Simulation summary

transition-state theory on optB88-vdW//r2SCAN+rVV10 (no better than guessing on published processes) gives the initial uptake of MoCl5 after the inhibitor pyridine (100 Pa; a full layer wherever it stays) on bare Mo(110) versus methylated amorphous SiO2 (a model of SiOCH), with 2.8 Si-CH3 and 1.4 OH per nm² (precursor at 10 Pa) (remark: r2SCAN+rVV10 missed its lab check on sticking probabilities; first steps on ideal surfaces, not a film's selectivity; one patch of a glass that a learned potential made; the slab may have a lower form; this approach missed its lab check on selectivity; uptake on Mo(110) may be too high) a log10 of the uptake rate on Mo(110) over that on SiOCH (250 °C) of 2.3.
r²SCAN gives an O atom (bonded to 1 Ga and 2 Zn at 1.82 to 1.98 Å) in amorphous InGaZnO4 (defect-free, quenched sample 1) (remark: such values missed their lab check; a learned potential made the glass) a quadrupole coupling C_Q of ¹⁷O of 4.79 MHz and a field-gradient asymmetry η of 0.33.
r²SCAN predicts that an O atom (bonded to 1 In and 3 Zn; 2.58 Å from the defect) at interstitial H (charge -1; as H on metal; nearest metals Zn at 1.7 Å, In at 1.9 Å, In at 2.9 Å, Zn at 3.1 Å and In at 3.5 Å) in amorphous In-Ga-Zn oxide (In:Ga:Zn = 5:1:3) (remark: not checked against measurements; a learned potential made the glass; usually not the lowest form at this charge; includes a lasting rearrangement of the glass; without the cell's charged background, about 0.2 eV higher per unit of positive charge; with the core hole its sign may differ) has an initial-state O 1s binding-energy shift (relative to its element's mean in the defect-free film) of -0.16 eV and an initial-state O 1s binding-energy shift (relative to the same atom without the defect) of -0.06 eV.
transition-state theory on optB88-vdW//r2SCAN+rVV10 predicts that the reaction O-H* + Hf(NMe2)4 → O-Hf(NMe2)3* + HNMe2 (Hf(NMe2)4 = tetrakis(dimethylamido)hafnium) at a full inhibitor layer of (diethylamino)trimethylsilane (bound by SiMe3(NEt2) + H* → SiC3H9* + C4H11N; 2.5 per nm²) on amorphous HfO2 with 6.7 OH per nm² (1.19 nm² cell, gas at 10 Pa) (remark: not checked against measurements; one patch of a glass that a learned potential made; the top may be a constrained point on the way into the layer; with estimated vibrations) has a Arrhenius activation energy of the reaction from the adsorbed state (250 °C) of 1.48 eV, a log10 of the rate constant of the reaction from the adsorbed state in s⁻¹ (250 °C) of -4.4 and a log10 of the reaction probability per collision (250 °C) of -13.5.
optB88-vdW//rev-vdW-DF2 gives the bond-breaking step that turns adsorbed Ti(NH2)I3 into adsorbed Ti(NH)I3 plus hydrogen adatom on N/Ti-terminated TiN(100) (remark: this method puts whole depositions too far uphill) a reaction energy (each species adsorbed separately) of 0.63 eV.
HSE06-D3(BJ)//r2SCAN+rVV10 predicts that the reaction SiCl2(g) → SiCl2* (addition to dangling bonds; the Si atom bridges the two sites) at the two atoms of one dimer (bare Ge and bare Ge) on otherwise H-saturated Ge(001)(2×1) (2.56 nm² surface cell) (remark: not checked against measurements; one of the step's bonds has already formed) has an adsorption energy before reaction (negative if bound) of -1.53 eV.
r²SCAN gives an O atom (bonded to 3 In and 1 Zn at 2.08 to 2.25 Å) in a-In–Ga–Zn–O with cation ratio In:Ga:Zn = 4:2:3 (pristine, quenched model 5) (remark: such values missed their lab check; a learned potential made the glass) a quadrupole coupling C_Q of ¹⁷O of 2.06 MHz and a field-gradient asymmetry η of 0.66.
harmonic transition-state theory on RPBE//rev-vdW-DF2 gives BCl3* → BCl2* + Cl* on Mo(321) already carrying 23.4 × 10¹⁴ B adatoms/cm² (surface cell area 1.11 nm²) (remark: the layer has a lower arrangement that the search missed; the saddle has no imaginary mode on a rigid slab; the surface itself rearranges; counts from the reactant's rearranged layer) a log10 of the reaction probability per collision from the gas (300 °C) of -7.0.
r²SCAN gives an O vacancy with added 2 H near the interface of amorphous HfO2 on amorphous InGaZn4O7 (0.6 Å into the amorphous InGaZn4O7 from interface 1) (remark: one site in one model; a nearby site is lower; a lower state of another sort isn't counted; includes a wider rearrangement of the stack; a lower structure may be missing; the passivant doesn't stay bonded at the defect; not checked against measurements) a passivation reaction energy (negative if exothermic) exchanging atoms with H2 molecules (Fermi level at mid-gap of amorphous InGaZn4O7) of -1.89 eV.
transition-state theory on optB88-vdW//r2SCAN+rVV10 predicts that the reaction HfI4 → HfI3* + I* at a full inhibitor layer of 3-hexyne (bound by hexyne → C6H9* + ½ H2; 2.7 per nm²), less one molecule per cell, on clean (111) facet of Cu (1.48 nm² periodic slab, gas held at 10 Pa) (remark: not checked against measurements; the inhibitors move aside, over an unknown barrier; with estimated vibrations) has a log10 of the net rate per site in s⁻¹, ignoring competing reactions (150 °C) of 3.5, a log10 of the net rate per site in s⁻¹, ignoring competing reactions (250 °C) of 3.1 and a log10 of the net rate per site in s⁻¹, ignoring competing reactions (350 °C) of 2.8.
r2SCAN+rVV10 gives the etch step (*O)3Si(OCH3) + H2O(g) → (*O)2Si(OCH3)(OH) + *OH (H2O breaking the Si-O back bond) on α-cristobalite SiO2(101) slab terminated by 4.9 single Si–OH groups per nm² of surface (1.63 nm² surface cell) (remark: charges from the smooth valence density) a total Bader charge of the atoms that came from the gas (at the transition state) of -0.07 e and a total Bader charge of the atoms that came from the gas (with the products adsorbed) of -0.11 e.
HSE06-D3(BJ)//r2SCAN+rVV10 predicts that the etch step (*Si)(*SiH)2SiH + HCl(g) → (*Si)(*SiH)2SiCl + H2(g) (HCl replacing H) on Si(110) with a single hydrogen atom chemisorbed on each first-layer silicon atom (1.25 nm² surface cell) (remark: its k-points omit Γ, so the gap may be too wide) has a lowest unoccupied level of the slab (after the step, with any gaseous product gone, relative to vacuum) of -3.20 eV.
r2SCAN+rVV10 gives the reaction Si-O + NH3 → Si-NH2 + H-O of one molecule with one Si-O bond in amorphous carbon-doped silicon oxide (SiCOH) with a methyl/Si molar ratio of unity (represented by Si22C22O33H66) (scissile bond of 1.63 Å chosen to give a low-energy transition structure, attacked Si center bearing 3 O and 1 C, departing O 2-fold coordinated by Si with a bond angle of 140°) (remark: the glass is a bond-switching model; rough, as the saddle's unstable mode wasn't resolved) a zero-point correction to the transition-state energy (relative to the free gas and the empty glass) of 0.11 eV.
PBE0-D3(BJ)//ωB97X-D3(BJ) gives the gas-phase oxidative addition of H2O to Rh(acac) giving RhH(acac)(OH) (acac: acetylacetonate) (remark: the same calculation in ωB97M-V missed its lab check on activation energies; a ground state's spin is unsure) an activation enthalpy at 298 K (from separated reactants, singlet path) of -6.8 kJ/mol.
harmonic transition-state theory on RPBE//rev-vdW-DF2 gives the reaction Ru(EtCp)(dmpd)* + O* → Ru(cyclo[C(CHCH3)CHCHCHCH])(dmpd)* + OH* on Ru(0001) precovered with 7.5 O per nm² (1.59 nm² cell, dmpd: 2,4-dimethylpentadienyl) (remark: the barrier may be too high, as the path starts above the reactants' lowest state; may be too fast, as any rise to the separated fragments isn't counted) a log10 of the forward rate constant in s⁻¹ (200 °C, per site at unit coverages) of 6.1, a log10 of the forward rate constant in s⁻¹ (300 °C, per site at unit coverages) of 7.5 and a log10 of the forward rate constant in s⁻¹ (400 °C, per site at unit coverages) of 8.5.
ωB97M-V//ωB97X-D3(BJ) predicts that gaseous HNSi (name: iminosilylene) (remark: not checked against measurements; more diffuse functions might bind the anion more; the ion is at best metastable) has an anion vertical detachment energy of 0.14 eV.
rev-vdW-DF2//r2SCAN+rVV10 predicts that the reaction Hf(NMe2)4 → HfC8H24N4(H2)* (in which the surface's O-H bond parts, with what it took from the surface in brackets; Hf(NMe2)4 = tetrakis(dimethylamido)hafnium) on amorphous Ta2O5 surface bearing 4.7 OH groups per nm² (1.27 nm² supercell) (remark: not checked against measurements; one patch of a glass that a learned potential made; the slab has a lower form) has a reaction energy (from the separated reactants to the adsorbed products) of -2.77 eV.
rev-vdW-DF2//r2SCAN+rVV10 predicts that the reaction H(g) → H(surface) on initially bare Ir(111), after adsorbing 1.3 H per nm² (0.76 nm² cell) (remark: r2SCAN+rVV10 missed its lab check) has a mean reaction energy (from zero up to this coverage) of -2.93 eV.
r2SCAN + SOC + Boltzmann transport with a constant mean free path gives NbS (P-6m2) (r2SCAN structure) (remark: the same calculation in r2SCAN missed its lab check) an apparent carrier density from the size of the mean Hall coefficient at 295 K of 6.58 ×10²² cm⁻³ and a Hall mobility at 295 K per nm of mean free path of 1.15 cm²/(V s).
LAK on r2SCAN+rVV10 geometries gives the 2H polytype of MoSe2 (P63/mmc) with rhenium replacing 12.5% of the molybdenum (2.0×10²¹ dopant atoms per cm³) (neutral dopants periodically arranged in the layered bulk, cell fixed to the undoped r2SCAN+rVV10 one, spin-orbit interaction omitted) (remark: not checked against measurements) a shift on doping of the lowest level into which the conduction band edge splits (majority spin) of -0.197 eV, a spectral weight of the lowest level into which the conduction band edge splits (majority spin) of 58 %, a shift on doping of the second-lowest level into which the conduction band edge splits (majority spin) of -0.089 eV, a spectral weight of the second-lowest level into which the conduction band edge splits (majority spin) of 21 %, a shift on doping of the third-lowest level into which the conduction band edge splits (majority spin) of 0.006 eV and a spectral weight of the third-lowest level into which the conduction band edge splits (majority spin) of 8 %.
GGA-PBEsol predicts that wurtzite-structure Al0.75Sc0.25N containing 8.33 at.% magnesium and 8.33 at.% silicon relative to total cations (single-domain, fully relaxed Al28Sc12Si4Mg4N48 supercell, one special quasi-random structure) (remark: not checked against measurements) has a piezoelectric constant e33 of 2.39 C/m², a piezoelectric constant e31 of -0.73 C/m², a piezoelectric constant e15 of -0.30 C/m² and a piezoelectric constant e31,f of a clamped film of -2.11 C/m².
r2SCAN ΔSCF on r2SCAN+rVV10 geometries gives a Si atom (in C3H9Si; bonded to 3 C, and to N of the surface) of the adsorbed product of the step N-H* + SiMe3Cl → N-SiMe3* + HCl on β-Si3N4(0001) surface with 6.0 NH2 and 6.0 NH groups per nm² (adsorbate coverage of 0.67 per nm²) (remark: not checked against measurements; the product may have lower forms) a core-level Si 2p3/2 binding-energy shift (relative to Si bonded to 3 C and Cl in gaseous SiMe3Cl) of -2.32 eV, an initial-state part of the Si 2p3/2 shift (relative to Si bonded to 3 C and Cl in gaseous SiMe3Cl) of -1.33 eV and a final-state (screening) part of the Si 2p3/2 shift (relative to Si bonded to 3 C and Cl in gaseous SiMe3Cl) of -0.99 eV.
PBEsol on r2SCAN geometries gives Na_i in a-SiOCN:H (11% H) (EF halfway between the valence and conduction band edges) (remark: not checked against measurements; the glass is a bond-switching model) a most stable charge state of 1 e.
B2GP-PLYP-D3(BJ)//ωB97X-D3(BJ) gives the gas-phase dissociation Cu(acac)(SMe2) → Cu(SMe2) + acac (acac: acetylacetonato) (remark: not checked against measurements) a bond dissociation energy at 0 K of 4.37 eV.